formula  symmetry  functional  result
C19H17NS  P-1, triclinic  hybrid DFT (HSE06)  calculated direct gap Eg^dir 4.75 eV; calculated band-gap energy (incl. SOC) 4.74 eV
CrMn4Ta5  P4/mmm, tetragonal  DFT (r2SCAN)  B0 242 GPa
GaMg3  Pm-3m, cubic  DFT (r2SCAN)  n(Ga 4s) per atom summed over filled states 1.7; mean energy of the filled gallium 4s states measured from the Fermi level -6.10 eV; n(Ga 4p) per atom summed over filled states 3.5; mean energy of the filled gallium 4p states measured from the Fermi level -2.44 eV
Fe2Pd5Rh  Pbam, orthorhombic  DFT (r2SCAN)  mean Bader charge on iron atoms 0.82 e; mean Bader charge on rhodium atoms -0.23 e; mean Bader charge on palladium atoms -0.28 e